Simulation summary

Task: estimate the HSE06+SOC result for Al for Si in plane 3 (site 4, with 4 Si as neighbours) at a contact of amorphous Ti0.33Si0.67 on Si, sample 2.
Answer: segregation energy from the bulk -0.9 eV and shift of the electron barrier 0.550 eV

Task: estimate the r2SCAN (VASP, unrelaxed, cells: 4, k points: 2) result for B for Si in plane 3 (site 4, with 4 Si as neighbours) at a contact of amorphous Ti0.50Si0.50 on Si, sample 14.
Answer: segregation energy from the bulk -0.63 eV and shift of the electron barrier 0.318 eV

Task: estimate the r2SCAN (VASP, relaxed) result for As substituting for Ge in the amorphous layer at the Ti0.33(Si,Ge)0.67/Si0.5Ge0.5 interface (site 5, coordinated by 3 Ti, 2 Ge and 1 Si, sample 4).
Answer: segregation energy from the bulk -1.19 eV, shift of the electron barrier -0.062 eV and volume added by the dopant -0.636 Å³

Task: estimate the HSE06+SOC result for the S impurity occupying Si site 9 in the amorphous Ti0.50Si0.50 contact film on Si (sample 1, neighbouring atoms: 6 Ti and 3 Si).
Answer: segregation energy from the bulk -2.52 eV and shift of the electron barrier 0.009 eV

Q: What does r2SCAN (VASP, relaxed, k points: 4) give for the B dopant occupying Si site 1 in layer 1 of an amorphous Ti0.50(Si,Ge)0.50 contact to Si0.5Ge0.5 (2 Ge and 2 Si nearest neighbors, sample 13)?
A: The segregation energy from the bulk is -0.48 eV, the shift of the electron barrier is 0.09 eV and the volume added by the dopant is -10.5 Å³.

Q: What does r2SCAN (VASP, unrelaxed, k points: 2) give for the Ga dopant occupying Si site 2 in layer 2 of an amorphous Ti0.50(Si,Ge)0.50 contact to Si0.5Ge0.5 (2 Ge and 2 Si nearest neighbors, sample 3)?
A: The segregation energy from the bulk is -0.33 eV and the shift of the electron barrier is 0.320 eV.

Q: What does HSE06+SOC give for In_Ge at the a-Ti0.33(Si,Ge)0.67/Si0.5Ge0.5 interface (layer 1, site 3, neighbors: 1 Ti + 2 Ge + 1 Si, sample 2)?
A: The segregation energy from the bulk is -0.94 eV and the shift of the electron barrier is 0.094 eV.

Q: What does r2SCAN (our DFT code, unrelaxed) give for substitutional P on Si site 24, coordinated by 7 Ti and 2 Si, on the film side of the interface between Si and amorphous Ti0.50Si0.50 (wide sample 6)?
A: The segregation energy from the bulk is -1.00 eV and the shift of the electron barrier is -0.008 eV.

Task: estimate the HSE06+SOC result for In for Si in plane 1 (site 2, with 3 Co and 4 Si as neighbours) at a contact of amorphous Co0.50Si0.50 on Si, sample 1.
Answer: segregation energy from the bulk -0.93 eV and shift of the electron barrier -0.01 eV

Q: What does HSE06+SOC give for In for Si in plane 3 (site 1, with 4 Si as neighbours) at a contact of amorphous Ti0.50Si0.50 on Si, sample 7?
A: The segregation energy from the bulk is -0.95 eV and the shift of the electron barrier is 0.403 eV.

Task: estimate the r2SCAN (our DFT code, unrelaxed, spin orbit: False) result for Sb for Si in plane 1 (site 1, with 3 Ti and 3 Si as neighbours) at a contact of amorphous Ti0.50Si0.50 on Si, sample 11.
Answer: segregation energy from the bulk -1.26 eV and shift of the electron barrier -0.041 eV

Q: What does r2SCAN (VASP, relaxed, force limit: 0.01) give for the Se dopant occupying Si site 2 in plane 2 of an amorphous Ti0.50Si0.50 contact to Si (2 Ti and 3 Si nearest neighbors, sample 14)?
A: The segregation energy from the bulk is -2.02 eV, the shift of the electron barrier is 0.237 eV and the volume added by the dopant is 14.4 Å³.

Q: What does HSE06+SOC give for the P dopant occupying Si site 2 in plane 2 of an amorphous Co0.50Si0.50 contact to Si (1 Co and 4 Si nearest neighbors, sample 1)?
A: The segregation energy from the bulk is -0.92 eV and the shift of the electron barrier is -0.200 eV.

Task: estimate the HSE06+SOC result for the P dopant occupying Si site 1 in layer 3 of an amorphous Ti0.50(Si,Ge)0.50 contact to Si0.5Ge0.5 (2 Ge and 2 Si nearest neighbors, sample 3).
Answer: segregation energy from the bulk -0.98 eV and shift of the electron barrier -0.371 eV

Q: What does HSE06+SOC give for the Ga-on-Si defect in atomic layer 2 (site 2, next to 4 Si atoms) of the Si/amorphous Ni0.50Si0.50 junction, sample 3?
A: The segregation energy from the bulk is -0.39 eV and the shift of the electron barrier is 0.215 eV.

Task: estimate the HSE06+SOC result for the Sb-on-Si defect in atomic layer 3 (site 3, next to 4 Si atoms) of the Si/amorphous Ni0.50Si0.50 junction, sample 4.
Answer: segregation energy from the bulk -0.83 eV and shift of the electron barrier -0.824 eV